SnGe in R-3m by GGA-PBE (remark: doubtful) => density of states within about 0.4 eV of the Fermi energy 0.060 states/eV per atom
Hf3ZrN4 in Pmmm, C_N defect (site 1 of 3), 12.5% C by GGA-PBEsol => density of states within about 0.4 eV of the Fermi energy 0.291 states/eV per atom
Ni3RuSi8 in Pm-3m, neutral V_Ni defect, 24-atom cell by GGA-PBEsol => density of states within about 0.4 eV of the Fermi energy 0.251 states/eV per atom
Ni2ZnGe in Fm-3m, neutral Ni_Zn defect, 32-atom cell by DFT-LDA => density of states within about 0.4 eV of the Fermi energy 0.535 states/eV per atom
germanium (Ge) in Ia-3 by GGA-PBEsol => density of states within about 0.4 eV of the Fermi energy 0.223 states/eV per atom
Si2CGe in R3m, N_C defect (site 2 of 2), 1 in 8 by GGA-PBEsol => density of states within about 0.4 eV of the Fermi energy 0.222 states/eV per atom
MnTe2 in Pa-3, As substituting for Te, 1 in 16 by DFT-LDA => density of states within about 0.4 eV of the Fermi energy 0.920 states/eV per atom, spin polarization near EF -80.24 %, total magnetic moment per cell 9.305 μB, maximum local spin moment 1.587 μB
A15 Nb3Ga, neutral Ga_Nb defect, 32-atom cell by GGA-PBE => density of states within about 0.4 eV of the Fermi energy 1.052 states/eV per atom